Within hybrid DFT (HSE06), Al-for-Hf substitution in amorphous HfO₂ and amorphous SiO₂ sandwiched between TiN(001) electrodes with 1.7 extra O per nm² (9.3 Å from the electrode's outer plane at interface 1 (with the amorphous HfO2) and 2.9 Å from the boundary between the oxides, in the amorphous HfO2, at a site bonded to 7 O, 8.6×10¹³ per cm²) (remark: one site in one model) is found to have a number of Bader electrons that the electrode gains from the defect of -0.50, a length of the Al atom's shortest bond, to O of 1.790 Å and a Bader charge of the Al atom of 2.58 e.